DFT results

formula & symmetry & case & measured & functional & remark & result \\
\hline
orthorhombic SnZnNbTi & Pmmm & neutral Sn antisite on the Ti site (SnTi), 32-atom host supercell & - & r2SCAN meta-GGA & - & avg. 1NN radial relaxation around the defect (+ outward, − inward) 0.039 Å; largest host-atom relaxation distance 0.101 Å \\
tetragonal Cu$_2$NiMo & P4mm & - & - & r2SCAN meta-GGA & - & density of electronic states g(E) within roughly 0.2 eV on either side of the Fermi level 0.672 states/eV per atom; average electron speed at the Fermi level 3.693 10⁵ m/s \\
monoclinic Ga$_2$La$_5$(001) surface & C2/c & slab thickness = 13.0 Å & - & DFT (PBEsol) & - & mean nearest-neighbor separation 3.084 Å; distance between the top and bottom atomic planes of the slab 11.61 Å; shortest interatomic contact 2.905 Å \\
wolframite-type InVO4 & P2/c & - & - & mBJ & - & calculated largest energy gap near the Fermi level 2.605 eV; calculated energy of the lowest unoccupied state relative to the highest occupied state 2.605 eV \\
HfTiInN & P-3m1 & neutral Ti-on-In antisite, 32-atom cell, from the pure elements & - & N12 & doubtful: it includes the strain energy of another functional's geometry & formation energy E$_f$ 1.02 eV \\
tetragonal Pt$_8$Ru & I4/mmm & Pt-site Rh (RhPt) (next to 10 Pt and 2 Ru), substituted fraction x = 1/24 & - & HISS & - & density of electronic states g(E) within roughly 0.4 eV on either side of the Fermi level 0.902 states/eV per atom \\
rhombohedral Mn$_3$Nb$_2$Ge & R$\bar{3}$m & neutral Mn vacancy (VMn), 24-atom host supercell & - & revTPSS & doubtful & total magnetic moment per cell 13.58 Bohr magnetons \\
NbNi3 & P63/mmc & (0001) surface, 4.3 Å film & - & r²SCAN+rVV10 & - & density of electronic states g(E) within roughly 0.2 eV on either side of the Fermi level 0.470 states/eV per atom \\
tetragonal tungstic oxide (WO$_3$) & P4/nmm & - & WO3 (monoclinic, P21/c): band gap = 2.8 eV & DD-RSH-CAM & - & calculated largest energy gap near the Fermi level 2.052 eV; calculated energy of the lowest unoccupied state relative to the highest occupied state 2.052 eV \\
triclinic AlGaMgSe$_2$Te$_2$ & P1 & Se-site S (SSe) (site 2 of 2), with 10% sulfur & - & HSE06 hybrid DFT & - & lattice parameter a 5.967 Å; cell length b 6.052 Å; c-axis length 6.937 Å; mean dopant–neighbour distance over the 3 closest atoms 2.364 Å; relative change in volume per atom -0.595 % \\
tetragonal Sn$_6$Pd$_4$La(001) surface & I$\bar{4}$2m & slab thickness = 10.0 Å & - & HSE06 hybrid DFT & - & calculated energy band gap 0.00 eV \\
trigonal Bi$_2$Y$_3$S & P$\bar{3}$m1 & - & - & r2SCAN meta-GGA & - & E$_f$ -1.46 eV/atom \\
Fe2CoPd3 & P4/mmm & - & - & SevenNet-l3i5 (machine-learned potential) & - & atomic volume 13.9 Å^3/atom \\
hexagonal Zn$_2$Ag$_3$La & P6$_3$/mmc & La-site Zr (ZrLa), substituted fraction x = 1/6 & - & DFT (PBEsol) & - & density of electronic states g(E) within roughly 0.4 eV on either side of the Fermi level 0.458 states/eV per atom \\
monoclinic W$_4$ZnMg$_3$N$_8$ & C2/m & - & - & PET-OMAD-S (machine-learned potential) & - & G$_{Hill}$ 170.6 GPa; VRH Young's modulus 418.8 GPa; highest phonon frequency at q = 0 for the cell used in the calculation 766.0 cm^-1; MgWN$_2$–ZnWN$_2$ mixing energy (P63/mmc endmembers as reference) -4.420 meV per atom; isotropic Poisson ratio (VRH) 0.228; longitudinal acoustic velocity (polycrystalline average) 6.765 km s⁻¹ \\
BaCdP2O7 & P-1 & N substituting for O (site 2 of 7), 1 in 28 & - & BEEF-vdW & - & total magnetic moment per cell 0.999 Bohr magnetons; highest spin moment of any atom 0.521 Bohr magnetons \\
trigonal Sn$_4$HfS$_3$Se$_7$ & P3m1 & neutral Se vacancy (VSe) (site 7 of 7), pure-element reservoirs, 45-atom supercell & - & r²SCAN+rVV10 & - & formation energy E$_f$ 1.57 eV \\
tetragonal Co$_3$Fe$_2$ & I4/mmm & Co-site Ir (IrCo) (8-fold site), substituted fraction x = 1/15 & - & DFT (PBEsol) & - & density of electronic states g(E) within roughly 0.4 eV on either side of the Fermi level 0.883 states/eV per atom; spin polarisation in the vicinity of the Fermi level -55.01 %; total magnetic moment per cell 51.51 Bohr magnetons; highest spin moment of any atom 2.740 Bohr magnetons \\
monoclinic PtSeTe(010) surface & P2$_1$/m & slab thickness = 5.9 Å & - & mBEEF & - & density of electronic states g(E) within roughly 0.2 eV on either side of the Fermi level 0.429 states/eV per atom \\
monoclinic ordered Sn$_{0.1875}$Ge$_{0.0625}$Si$_{0.75}$ & Cm & - & - & MS-B86bl & - & density of electronic states g(E) within roughly 0.4 eV on either side of the Fermi level 0.101 states/eV per atom \\
hexagonal InCa$_3$O & P6$_3$/mmc & - & - & MACE-MPA-0 (machine-learned potential) & - & bulk modulus B$_0$ 36 GPa \\
rutile tin(IV) oxide(101) surface & - & slab thickness = 10.7 Å & - & SevenNet-0+D3(BJ) (machine-learned potential) & - & γ$_{surf}$ 1.61 J/m^2 \\
L10 CuAu & P4/mmm & Cu-site Pt (PtCu), substituted fraction x = 1/16 & - & HSE06 hybrid DFT & - & density of electronic states g(E) within roughly 0.4 eV on either side of the Fermi level 0.233 states/eV per atom \\
GaB3N3P & P3m1 & (11-20) surface, 5.8 Å film & - & r2SCAN meta-GGA & - & γ$_{surf}$ -0.84 J/m^2 \\
L12 Pt$_3$Ti & - & - & - & DFT (PBEsol) & - & density of electronic states g(E) within roughly 0.4 eV on either side of the Fermi level 0.768 states/eV per atom \\
cubic HfCa$_6$S$_8$ & Fm$\bar{3}$m & neutral S vacancy (VS) (6-fold site), 30-atom host supercell & - & DFT-LDA & - & calculated largest energy gap near the Fermi level 1.692 eV; calculated energy of the lowest unoccupied state relative to the highest occupied state 0.152 eV \\
hexagonal CuYSi & P6$_3$/mmc & Si-site Zn (ZnSi), substituted fraction x = 1/8 & - & r2SCAN meta-GGA & - & density of electronic states g(E) within roughly 0.4 eV on either side of the Fermi level 0.462 states/eV per atom \\
rhombohedral Co$_3$RhSb$_{12}$ & R$\bar{3}$ & Sb-site Bi (BiSb) (next to 1 Co, 1 Rh and 2 Sb), substituted fraction x = 1/24 & - & LC-ωPBE & - & calculated largest energy gap near the Fermi level 3.998 eV; calculated energy of the lowest unoccupied state relative to the highest occupied state 3.998 eV \\
TaPt6Al & P4/mmm & neutral Al-on-Pt antisite (next to 8 Pt and 4 Ta), 32-atom cell, from the pure elements & - & MACE-MPA-0 (machine-learned potential) & - & formation energy E$_f$ 0.05 eV \\
antimony(III) sulfide (Sb$_2$S$_3$) & - & 2D form & - & r2SCAN meta-GGA & - & CBM depth below vacuum 3.98 eV \\
LaPt2Zn2 & I4/mmm & (100) surface, 8.0 Å film & - & DFT (PBEsol) & doubtful & density of electronic states g(E) within roughly 0.2 eV on either side of the Fermi level 0.466 states/eV per atom \\
triclinic CdPbS$_2$ & P1 & Cd-site Zn (ZnCd) (site 3 of 3), substituted fraction x = 1/6 & - & HSE06 hybrid DFT & doubtful: it includes the strain energy of another functional's geometry & energy of substitution 0.22 eV \\